Ta₃FeCo₈ [C2/m, No. 12] by r2SCAN meta-GGA => formation energy per atom -0.06 eV per atom